At the DFT-r2SCAN level, ZrBeP2 (space group P3m1) shows a net moment of 0.00 μB per atom.

At the DFT-r2SCAN level, LiCaAl4 (space group R-3m, rhombohedral) shows a net moment of 0.00 μB per atom.

According to r2SCAN+rVV10, CaSnS2 (space group I4_1/amd, tetragonal) has a net moment of 0.00 μB per atom.

According to r2SCAN+rVV10, K2Pb(OH)6 (space group R-3, rhombohedral) has a net moment of 0.00 μB per atom.

According to DFT-r2SCAN, BaCaSn (space group Pnma, orthorhombic) has a net moment of 0.00 μB per atom.

At the DFT-r2SCAN level, Zr11TiO24 (space group P1, triclinic) shows a net moment of 0.00 μB per atom.

At the HSE06+D3 level, NH4SnF3 (space group Cm, monoclinic) shows a net moment of 0.00 μB per atom.

According to DFT-r2SCAN, gamma-CuBr (space group F-43m) has a net moment of 0.00 μB per atom.

According to DFT-r2SCAN, MgTi2NH (space group R3m, rhombohedral) has a net moment of 0.00 μB per atom.

According to DFT-PBEsol, MgPd4PtSe (space group P4/mmm, tetragonal) has a net moment of 0.00 μB per atom.

According to r2SCAN+D4, PtUO4 (space group Immm, orthorhombic) has a net moment of 0.00 μB per atom.

According to DFT-r2SCAN, CdAl2O4 (space group I-4, tetragonal) has a net moment of 0.00 μB per atom.

At the DFT-PBE level, BaTa3Te3 (space group P6_3/m, hexagonal) shows a net moment of 0.00 μB per atom.

According to r2SCAN+rVV10, NaHSe (space group R3m) has a net moment of 0.00 μB per atom.

At the DFT-PBEsol level, C14 Laves phase ScTc2 shows a net moment of 0.00 μB per atom.

According to DFT-r2SCAN, LiMnN (space group P4/nmm) has a net moment of 0.00 μB per atom.